Computed values

formula & space group & system & theory & remark & result \\
\hline
hafnium zirconium tantalum sulfide HfZrTaS6 & - & 2D sheet, biaxial strain ε_∥ = +3% & PBE & - & average DOS within approximately ±0.2 eV of the Fermi level 0.407 states/eV per atom; total energy per atom referenced to zero strain 18.61 meV/atom; avg. in-plane σ_2D (tension > 0) 2.589 N/m \\
tin molybdenum sulfide SnMoS4 & P3m1, trigonal & lattice parameters set to SnMoSe4 values & LDA & doubtful & average DOS within approximately ±0.2 eV of the Fermi level 0.355 states/eV per atom \\
HfZr2Nb2N5 & R3m & -0.8% biaxial strain in the (0001) plane & PBE & - & average DOS within approximately ±0.2 eV of the Fermi level 0.353 states/eV per atom; total energy per atom referenced to zero strain 1.853 meV/atom; mean in-plane stress (negative in compression) -3.453 GPa \\
titanium sulfide TiS2 & P-3m1, trigonal & [1-100] axis strained uniaxially by +2.4% & LDA & doubtful & average DOS within approximately ±0.2 eV of the Fermi level 0.199 states/eV per atom \\
beta-MoGe2 & - & (001) in-plane biaxial strain of +1% & revTPSS & - & average DOS within approximately ±0.2 eV of the Fermi level 0.193 states/eV per atom; avg. Fermi velocity v_F 3.951 10⁵ m/s \\
SiC & P63/mmc, hexagonal & - & PBEsol & - & average DOS within approximately ±0.2 eV of the Fermi level 0.113 states/eV per atom; structural energy difference relative to the R3m form 708.3 meV/atom \\
tantalum vanadium carbide Ta4VC5 & R-3m, rhombohedral & - & PBEsol & - & average DOS within approximately ±0.2 eV of the Fermi level 0.382 states/eV per atom \\
Pd-Au-Ag compound PdAuAg2 & Pmm2, orthorhombic & - & PBEsol & doubtful: the k-mesh, or the interpolation on it, may be too coarse & average DOS within approximately ±0.2 eV of the Fermi level 0.317 states/eV per atom; avg. Fermi velocity v_F 8.980 10⁵ m/s \\